Simulation summary

## VTaGe4 (P-1)
HSE12 results
calculated energy gap: 0.0 eV

## ordered Ga0.625Al0.375Te0.125Se0.875 (P3m1), (0001) in-plane biaxial strain of -0.75%
r2SCAN+D3(BJ) results
cell length a: 3.763 Å
lattice parameter c: 32.76 Å
mass per unit volume: 4.587 g/cm3
mean distance to the closest neighbouring atom: 2.456 Å
minimum distance from Se to its nearest neighbors: 2.446 Å
distance from Se to its farthest first-shell neighbor: 2.459 Å

## ordered GaP0.5Sb0.5 (Cm), cell parameters taken from Ga2AsSb
PET-OMAD-S (machine-learned potential) results
min. optical phonon freq. at Γ (imag. as negative): 51.30 cm⁻¹

## Au2Ag8InSb (C2/m)
HSE03 results
volume per atom: 19 A^3/atom

## TiNiCuAl (F-43m), under 8 GPa pressure
optB88-vdW results
near-Fermi-level density of states (DOS, window half-width ≈ 0.2 eV): 0.500 states/eV per atom
⟨vF⟩: 3.182 10⁵ m/s

## Cs2Ag3H5 (C2/m)
r2SCAN results
volume per atom: 19 A^3/atom

## RhSi2 (Fm-3m)
vdW-DF2 results
elastic stiffness constant C44: 8.08 GPa
isotropically averaged Drude plasma energy: 6.021 eV
⟨ρλ⟩ (orientational average): 11.09 10⁻¹⁶ Ω m²
ν_VRH: 0.471
longitudinal wave speed cL in a polycrystal: 4.841 km s⁻¹
transverse sound velocity vt of the polycrystalline aggregate: 1.126 km s⁻¹

## In5AlP4As2 (P3m1)
r2SCAN results
CBM effective mass: 0.08 m₀

## Cd2Hg2ZnSe5 (Cm), on the lattice of Cd2Hg2ZnS5
r2SCAN results
calculated energy gap: 0.6 eV

## K5AuBr4 (C2/m)
GW (G0W0@HSE06) results
calculated energy gap: 5.8 eV

## KCl2 (C2/m)
PBEsol results
remark: without LO-TO splitting
highest optical phonon frequency at Γ: 375 cm⁻¹

## BeZn2Se3 (Imm2)
AM05 results
remark: doubtful: it includes the strain energy of another functional's geometry
heat of formation: -0.7 eV atom⁻¹

## ReAlSn (I4mm)
HSE06 results
volume per atom: 16 A^3/atom

## TiNiAl4 (Amm2)
r2SCAN results
calculated energy gap: 0.0 eV

## NbTe (P-6m2)
r2SCAN results
near-Fermi-level density of states (DOS, window half-width ≈ 0.2 eV): 0.670 states/eV per atom
⟨vF⟩: 4.478 10⁵ m/s

## Cd3MgS2Se2 (R3m)
MS-PBEl results
calculated direct gap Eg,dir: 1.332 eV

## Ti4MoCu3 (P4/mmm), cell parameters taken from Ti4MoRu3
r2SCAN results
total magnetic moment per atom: 0.3 μB/atom

## H4CrO2Br2 (C2/m)
AM05+U+SOC results
CBM effective mass: 1.33 m₀

## W2NbCN2 (Imm2), cell parameters taken from Ta2NbCN2
r2SCAN results
near-Fermi-level density of states (DOS, window half-width ≈ 0.4 eV): 0.348 states/eV per atom

## LiPtH (P4/mmm)
PET-OMat-S (machine-learned potential) results
incompressibility: 103 GPa

## zinc-blende BP
r2SCAN results
cell length a: 4.537 Å
mass per unit volume: 2.973 g/cm3
mean distance to the closest neighbouring atom: 1.964 Å
P–neighbour distance averaged over the 4 closest atoms: 1.964 Å
experimental value: a = 4.538 Å, density = 2.94 g/cm³ (zincblende)

## K2CdSnBr6 (R3)
r2SCAN results
incompressibility: 24 GPa

## LiYS2 (I41/amd)
HSE06 results
calculated energy gap: 2.9 eV

## ordered LiTa0.5Nb0.5O3 (Amm2), (001) in-plane biaxial strain of +0.5%
PET-OMat-S (machine-learned potential) results
elastic strain energy: 0.304 meV atom⁻¹
average in-plane normal stress (+ tensile, − compressive): 0.699 GPa